First-principles data

Task: estimate the r2SCAN result for orthorhombic Cd$_2$ZnSe$_3$ (010) (space group Imm2, #44) (film thickness 12.6 Å).
Answer: surface energy 0.4 J m⁻²

Task: estimate the vdW-DF2 result for the (010) surface of MgCd5Te6 (space group Cm) (20.6 Å film) (remark: doubtful: it includes the strain energy of another functional's geometry).
Answer: surface energy 0.3 J m⁻²

Task: estimate the HSE06 result for monoclinic Pd$_4$AuSn (010) (space group C2/m, #12) (film thickness 7.9 Å) (remark: doubtful: it includes the strain energy of another functional's geometry).
Answer: surface energy 1.4 J m⁻²

Q: What does PBEsol give for tetragonal Ti$_3$Pd$_2$ (101) (space group P4/mmm, #123) (film thickness 8.4 Å)?
A: The surface energy is 2.3 J m⁻².

Q: What does PET-OMat-S (machine-learned potential) give for tetragonal Ti$_2$ZnAl (110) (space group P4/mmm, #123) (film thickness 7.9 Å)?
A: The surface energy is 1.6 J m⁻².

Q: What does PET-OMat-S+D3(BJ) (machine-learned potential) give for rhombohedral LiMgH$_3$ (11$\bar{2}$0) (space group R$\bar{3}$, #148) (film thickness 9.9 Å)?
A: The surface energy is 0.8 J m⁻².

Task: estimate the SOGGA result for tetragonal CaZn$_3$Al (100) (space group I4mm, #107) (film thickness 8.3 Å) (remark: doubtful: it includes the strain energy of another functional's geometry).
Answer: surface energy 1.1 J m⁻²

Q: What does WC give for monoclinic ZrTiGeSi$_3$ (100) (space group C2, #5) (film thickness 6.5 Å) (remark: doubtful: it includes the strain energy of another functional's geometry)?
A: The surface energy is 1.8 J m⁻².

Task: estimate the r2SCAN result for cubic TaNbW$_2$ (110) (space group Fm$\bar{3}$m, #225) (film thickness 11.3 Å).
Answer: surface energy 3.0 J m⁻²

Q: What does MS-B86bl give for the (100) surface of CaAuAl (space group P4/nmm) (15.0 Å film) (remark: doubtful: it includes the strain energy of another functional's geometry)?
A: The surface energy is 1.0 J m⁻².

Q: What does HSE06 give for tetragonal Y$_5$Ru$_4$Ni (101) (space group P4/mmm, #123) (film thickness 6.6 Å) (remark: doubtful: it includes the strain energy of another functional's geometry)?
A: The surface energy is 1.9 J m⁻².

Q: What does HSEsol give for orthorhombic Mg$_2$ZnO$_3$ (100) (space group Cmc2$_1$, #36) (film thickness 9.8 Å) (remark: doubtful: it includes the strain energy of another functional's geometry)?
A: The surface energy is 1.5 J m⁻².

Q: What does EAM (force field) give for rhombohedral PtPdNi$_2$ (11$\bar{2}$0) (space group R$\bar{3}$m, #166) (film thickness 6.6 Å)?
A: The surface energy is 1.9 J m⁻².

Task: estimate the HISS result for hexagonal Co$_5$Cu (11$\bar{2}$0) (space group P$\bar{6}$m2, #187) (film thickness 7.4 Å) (remark: doubtful: it includes the strain energy of another functional's geometry).
Answer: surface energy 1.0 J m⁻²

Q: What does HSE06 give for orthorhombic HgZnSeTe (100) (space group Pmn2$_1$, #31) (film thickness 8.5 Å) (remark: doubtful: it includes the strain energy of another functional's geometry)?
A: The surface energy is 0.2 J m⁻².

Task: estimate the SevenNet-l3i5 (machine-learned potential) result for monoclinic V$_2$PtNi$_8$ (001) (space group C2/m, #12) (film thickness 10.8 Å).
Answer: surface energy 2.7 J m⁻²

Q: What does LDA give for the (100) surface of UCu2Si2 (space group I4/mmm) (7.8 Å film) (remark: doubtful: it includes the strain energy of another functional's geometry)?
A: The surface energy is 2.2 J m⁻².

Q: What does HSE06 give for tetragonal ZrTa$_2$Nb$_3$ (110) (space group P4/mmm, #123) (film thickness 7.0 Å) (remark: doubtful: it includes the strain energy of another functional's geometry)?
A: The surface energy is 2.2 J m⁻².

Q: What does PBEsol+SOC give for tetragonal Hf$_5$Co$_4$Pd (101) (space group P4/mmm, #123) (film thickness 9.2 Å) (remark: doubtful: it includes the strain energy of another functional's geometry)?
A: The surface energy is 2.4 J m⁻².

Task: estimate the vdW-DF3-opt1 result for cubic AuCuSi (110) (space group F$\bar{4}$3m, #216) (film thickness 10.1 Å).
Answer: surface energy 1.1 J m⁻²

Task: estimate the TM result for trigonal Be$_3$ZnCd$_2$Se$_3$Te$_3$ (10$\bar{1}$0) (space group P31m, #157) (film thickness 18.3 Å) (remark: doubtful: it includes the strain energy of another functional's geometry).
Answer: surface energy 0.4 J m⁻²

Q: What does vdW-DF2 give for trigonal BaCa$_2$Br$_6$ (11$\bar{2}$0) (space group P$\bar{3}$1m, #162) (film thickness 7.4 Å) (remark: doubtful: it includes the strain energy of another functional's geometry)?
A: The surface energy is 0.3 J m⁻².

Task: estimate the HSEsol+SOC result for tetragonal Sr$_2$SnSb$_2$ (100) (space group P4/mbm, #127) (film thickness 12.3 Å) (remark: doubtful: it includes the strain energy of another functional's geometry).
Answer: surface energy 0.4 J m⁻²

Task: estimate the r2SCAN result for hexagonal Hf$_4$AlC$_2$Te (11$\bar{2}$0) (space group P$\bar{6}$m2, #187) (film thickness 8.4 Å).
Answer: surface energy 1.8 J m⁻²